amorphous silicon oxycarbide with 9% C and no H (modelled as Si42C10O64), reaction Si-C + HBr → Si-Br + H-C of one molecule with one Si-C bond, at one 1.97 Å bond picked for a low product, with the attacked Si bonded to 3 O and 1 C, and the leaving C to 4 Si at angles of 100°, 110° and 111° to the bond by rev-vdW-DF2 on r2SCAN+rVV10 geometries (remark: the same calculation in r2SCAN+rVV10 missed its lab check on reaction energies; the glass is a bond-switching model) => energy of reaction from the separated gas molecule and glass, negative when energetically favored -2.11 eV
the reaction CH3CHCHCH2* → CH2CHCHCH2* + H* on Ir(100) by RPBE//rev-vdW-DF2 (remark: not checked against measurements) => ΔE_rxn (species adsorbed separately) -0.45 eV
the reaction CH* → C* + H* on Si-terminated tetragonal WSi2(112) precovered with 12.1 O per nm², 1.24 nm² cell by RPBE//rev-vdW-DF2 (remark: not checked against measurements; the surface itself rearranges; the layer rearranges into a higher form than its reference, and a lower one may exist; may include a further rebuilding of the surface) => ΔE_rxn (species adsorbed separately) 0.64 eV
the reaction CCHCHCHC* → CHCHCHC* + C* on Al/Cu-terminated θ-CuAl2(101) by rev-vdW-DF2 (remark: not checked against measurements; the surface itself rearranges) => ΔE_rxn (species adsorbed separately) 0.58 eV
the reaction (Cp)* → cyclo[CCHCHCHCH]* + H* on Sc/Si-terminated ScSi(010) (axes c < a < b) by RPBE//rev-vdW-DF2 (remark: not checked against measurements) => ΔE_rxn (species adsorbed separately) 0.47 eV
reaction SiH3CH3* → CH3* + SiH3* on Co/Si-terminated CoSi(100) precovered with 1.9 (EtCp) per nm², 1.56 nm² cell by RPBE//rev-vdW-DF2 (remark: not checked against measurements; it may split as it lands) => ΔE_rxn (species adsorbed separately) -0.04 eV
clean cobalt (0001) surface, reaction OMe* → O* + CH3* (ligand's decomposition on a metal; following MeOH → OMe* + H), 0.84 nm² cell by r2SCAN+rVV10 (remark: not checked against measurements) => reaction energy, E(products) − E(reactants) -0.24 eV
Si3H8(a) → SiH3SiH2SiH2(a) + H(a) on Si-terminated NiSi2(111) predosed to a coverage of 15.6 Ni atoms/nm², 1.15 nm² cell by r2SCAN+rVV10//rev-vdW-DF2 (remark: not checked against measurements; an adsorbate has partly split; it may split as it lands; an adsorbed state may be short-lived) => ΔE_rxn (species adsorbed separately) -0.68 eV
CH3N(CH)CH2CH2N(CH3)CH3(ads) → CH3N(CH3)CH2CH2NCH3(ads) + CH(ads) on Ni2Al3(10-11) with Al termination by optB88-vdW//rev-vdW-DF2 (remark: not checked against measurements) => ΔE_rxn (species adsorbed separately) -1.72 eV
the reaction CH3OH* → CH3* + OH* on Mo(110) precovered with 1.7 PhEt per nm², 1.75 nm² cell, PhEt: ethylbenzene by optB88-vdW//rev-vdW-DF2 (remark: not checked against measurements; the search may have missed a lower arrangement of the layer) => ΔE_rxn (species adsorbed separately) -1.88 eV
reaction TaCp(CO)3* → Ta(CO)3* + (Cp)* on N-terminated ε-TaN(10-11) by rev-vdW-DF2 (remark: this method puts whole depositions too far uphill) => ΔE_rxn (species adsorbed separately) -0.26 eV
elementary step CC(O)O* + * → CO2* + C* on Rh(100) by optB88-vdW//rev-vdW-DF2 (remark: not checked against measurements) => ΔE_rxn (species adsorbed separately) -0.84 eV
H/Ge(110) at a coverage of one H on every top-layer Ge atom, etch step H(g) → H (on the site's own Ge), with the surface's Ge-Ge parted (the first reaction of H• near the Ge-Ge chain bond of (*Ge)(*GeH)2GeH), 1.36 nm² cell by rev-vdW-DF2//r2SCAN+rVV10 (remark: not checked against measurements) => E(product) − E(separated reactants) -1.19 eV
GaF3(01-12) at its fivefold site, ligand transfer F* + AlCl3 → Cl* + AlFCl2, which hands Cl to a top Ga atom (originally bonded to 5 F), 2.01 nm² cell by ωB97M-V//r2SCAN+rVV10 (remark: not checked against measurements; the ligand ends on another atom) => reaction energy at infinite separation of both reactants and products -0.49 eV
clean platinum (111) surface, reaction Et* + H* → C2H6 (ligand's removal by adsorbed hydrogen; following C2H6 → Et* + H*), 1.07 nm² cell by RPBE//r2SCAN+rVV10 (remark: not checked against measurements; its electronic state is in doubt) => ΔE to the non-interacting products (reaction energy) -0.37 eV, E_rxn, adsorbed final state, no desorption -0.12 eV, E_des of the gaseous product -0.24 eV
otherwise clean Ge(111)-2×2 with adatoms, reaction Br* + H* → HBr(g) (recombinative desorption) at an adatom and the nearest rest atom (Ge-Br and Sn-H), 1.66 nm² cell by r2SCAN+rVV10 (remark: not checked against measurements) => ΔE to the non-interacting products (reaction energy) 1.22 eV, E_rxn, adsorbed final state, no desorption 0.95 eV, E_des of the gaseous product 0.27 eV
reaction H2* → 2 H* on Ni-terminated δ-Ni2Si(100) (axes b < a < c) precovered with 5.7 Cl per nm², 1.05 nm² cell by r2SCAN+rVV10//rev-vdW-DF2 (remark: not checked against measurements) => ΔE_rxn (species adsorbed separately) -0.04 eV
reaction Hf(MeCp)2(NH)* + H* → Hf(MeCp)(NH)* + MeCpH* on Hf/N-terminated HfN(100), MeCpH: 1-methylcyclopentadiene by r2SCAN+rVV10//rev-vdW-DF2 (remark: this method puts whole depositions too far uphill; an adsorbate's ring lies on the surface, and has nearly left its metal) => ΔE_rxn (species adsorbed separately) 0.51 eV
hydroxyl-covered α-phase Al2O3(1-102), terminal OH 4.1 nm⁻², bridging OH 4.1 nm⁻², etch step *Al + *OH + HI(g) → *Al-I + H2O(g) (HI turning OH into H2O), 1.22 nm² cell by HSE06-D3(BJ)//r2SCAN+rVV10 (remark: not checked against measurements) => energy of reaction for infinitely separated reactants and products -0.25 eV, ΔE_rxn (separated reactants → separated products, best site found) -0.55 eV, energy of reaction from infinitely separated reactants to surface-bound products prior to desorption -1.68 eV
SiO2 (amorphous, OH coverage 4.1 nm⁻²), reaction O-H* + O-Ge(OH)3* → (O)2Ge(OH)2* + H2O (condensation; following O-H* + GeCl4 → O-GeCl3* + HCl and then O-GeCl3* + H2O → O-GeCl2(OH)* + HCl and then O-GeCl2(OH)* + H2O → O-GeCl(OH)2* + HCl and then O-GeCl(OH)2* + H2O → O-Ge(OH)3* + HCl; the grafted Ge is bonded to one O of the surface), 1.45 nm² cell by r2SCAN+rVV10 (remark: not checked against measurements; one patch of a glass that a learned potential made) => E(separated products) − E(initial state) 0.34 eV
amorphous La2O3, reaction La-O + NH3 → La-NH2 + H-O of one molecule with one La-O bond, at one 2.34 Å bond picked as typical, with the attacked La bonded to 7 O, and the leaving O to 4 La at angles of 96°, 102° and 102° to the bond by r2SCAN on r2SCAN+rVV10 geometries (remark: the same calculation in r2SCAN+rVV10 missed its lab check on reaction energies; a learned potential made the glass; other bonds change too; the search is unsure in glasses with a metal; the attacked bond doesn't fully break) => energy of reaction from the separated gas molecule and glass, negative when energetically favored 0.37 eV
clean AlN(000-1) 2x2, Al adatom model, reaction Si2H6(g) → SiH3* + SiH3* (dissociative adsorption; SiH3 goes to the N rest atom and SiH3 to the Al adatom) at an adatom and the nearest rest atom (bare Al and bare N), 1.00 nm² cell by ωB97M-V//r2SCAN+rVV10 (remark: not checked against measurements) => energy of the product relative to the separated reactants -3.46 eV
reaction Hf(MeCp)2* + H* → Hf(MeCp)* + MeCpH* on Si-terminated HfSi(210) (axes b < c < a), MeCpH: 1-methylcyclopentadiene by rev-vdW-DF2 (remark: this method puts whole depositions too far uphill) => ΔE_rxn (species adsorbed separately) 0.48 eV
RuH2(PF3)4(ads) → RuH2(PF3)3(ads) + PF3(ads) on mixed-terminated (Al/Ru) RuAl(110) by rev-vdW-DF2 (remark: this method puts whole depositions too far uphill; a pose with a barely broken bond is lower) => ΔE_rxn (species adsorbed separately) -2.78 eV
reaction Mo((CH3)3CNH)((CH3)3CN)(NH)* → Mo((CH3)3CNH)((CH3)3CN)N* + H* on Mo/N-terminated β-Mo2N(001) by rev-vdW-DF2 (remark: this method puts whole depositions too far uphill) => ΔE_rxn (species adsorbed separately) -0.13 eV
NH2/NH-terminated a-Si3N4 (4.3 NH2 nm⁻², 4.3 NH nm⁻²), etch step (*N)SiF3 + HF(g) + HF(g) → *NH + HF(g) + SiF4(g) (HF breaking the last Si-N back bond, with a second HF as the proton's relay; once the site has reacted with 2 HF), at the Si that starts bonded to F at 1.57, F at 1.58, F at 1.59 and N at 1.68 Å, whose 1.68 Å bond breaks, 1.16 nm² cell by RPBE//r2SCAN+rVV10 (remark: not checked against measurements; one patch of a glass that a learned potential made; one site of one small amorphous model; the reference surface relaxed to a lower form; the surface is metastable, as it has a lower form) => ΔE_rxn (separated reactants → separated products, best site found) -1.40 eV
reaction H2* → 2 H* on Al-terminated Al3Ti(110) precovered with 17.1 Al per nm², 1.4 nm² cell by r2SCAN+rVV10//rev-vdW-DF2 (remark: not checked against measurements) => ΔE_rxn (species adsorbed separately) -0.02 eV
surface reaction CH3OH* → CH2OH* + H* over Ru(0001) at a Me-amd coverage of 3.1 per nm², 1.59 nm² cell, Me-amd: N,N'-dimethylacetamidinate by optB88-vdW//rev-vdW-DF2 (remark: not checked against measurements) => ΔE_rxn (species adsorbed separately) -0.01 eV
bare Cu(111), reaction AlMe* → Al* + Me* (further dissociation; following AlMe3 → AlMe2* + Me* and then AlMe2* → AlMe* + Me*; the grafted Al is bonded to three Cu of the surface), 0.88 nm² cell by rev-vdW-DF2//r2SCAN+rVV10 (remark: not checked against measurements) => reaction energy, E(products) − E(reactants) 1.35 eV, ΔE_r (product at best site found) 0.55 eV
H transfer from adsorbed CH3CH(CH3)NCHCHNC(CH3)CH3 to the Ni/Si-terminated NiSi(010) surface (unit cell with b < a < c) to give CH3CH(CH3)NCHCHNC(CH2)CH3* and H* by rev-vdW-DF2 (remark: not checked against measurements) => ΔE_rxn (species adsorbed separately) -0.30 eV
reaction Co(acac)3* + H* → Co(acac)2* + Hacac* on Co/Si-terminated CoSi2(110), Hacac: acetylacetone (enol), acac: acetylacetonate by optB88-vdW//rev-vdW-DF2 (remark: this method puts whole depositions too far uphill) => ΔE_rxn (species adsorbed separately) -1.65 eV
the reaction SiH3CH3* → SiH2CH3* + H* on Si-terminated tetragonal MoSi2(112) precovered with 12.1 O per nm², 1.24 nm² cell by rev-vdW-DF2 (remark: not checked against measurements; the surface itself rearranges; the layer has a lower arrangement that the search missed; may include a further rebuilding of the surface) => ΔE_rxn (species adsorbed separately) 0.00 eV